Compound & Space group & Case & Method & Result \\
\hline
NbTaVC$_3$ & P3m1 & neutral vacancy on the Nb sublattice, calculated in a cell of 24 atoms & WC & N(E) within ~0.4 eV of E$_F$ 0.343 states/eV per atom \\
SnGeSi$_3$ & R3m & - & revPBE & N(E) within ~0.4 eV of E$_F$ 0.054 states/eV per atom \\
NbTi$_2$CN$_2$ & Amm2 & - & DFT-PBE & N(E) within ~0.4 eV of E$_F$ 0.383 states/eV per atom \\
Ta10NbV & C2/m & - & rSCAN & N(E) within ~0.4 eV of E$_F$ 1.282 states/eV per atom \\
tungsten monophosphide (WP) & P$\bar{6}$m2 & - & DFT-r2SCAN & N(E) within ~0.4 eV of E$_F$ 0.346 states/eV per atom \\
HfTiGe$_2$Si$_2$ & F222 & - & WC & N(E) within ~0.4 eV of E$_F$ 0.342 states/eV per atom \\
Zn$_2$Mg$_6$BN & P4/mmm & neutral B on the Zn site, calculated in a cell of 40 atoms & DFT-PBEsol & N(E) within ~0.4 eV of E$_F$ 0.323 states/eV per atom \\
SiSn & R3m & P-for-Si substitution (next to 4 Sn), 25% P substitution & DFT-PBE & N(E) within ~0.4 eV of E$_F$ 0.198 states/eV per atom \\
W$_3$NbSe$_7$S & Pm & - & r2SCAN+D3(BJ) & N(E) within ~0.4 eV of E$_F$ 0.352 states/eV per atom \\
Ti4Ta2NbVSi8 & Cmmm & - & DFT-PBE & N(E) within ~0.4 eV of E$_F$ 0.555 states/eV per atom; VRH shear modulus G 73.34 GPa; Hill Young's modulus E$_H$ 189.2 GPa; maximum zone-centre vibrational frequency of the computational cell 401.6 cm⁻¹; E$_{mix}$ (ref. Ti$_2$TaVSi$_4$ and Ti$_2$TaNbSi$_4$, both Pmm2) 2.349 meV per atom \\
Ta2SiC & P4/mmm & - & DFT-PBE & N(E) within ~0.4 eV of E$_F$ 0.461 states/eV per atom; VRH shear modulus G 115.7 GPa; Hill Young's modulus E$_H$ 293.7 GPa; E$_{mix}$ (ref. TaC and TaSi, both Fm$\bar{3}$m) 444.4 meV per atom; VRH Poisson's ratio 0.269; longitudinal sound speed in the polycrystalline material 5.572 km/s \\
orthorhombic tungsten telluride & - & - & optB86b-vdW & N(E) within ~0.4 eV of E$_F$ 0.293 states/eV per atom \\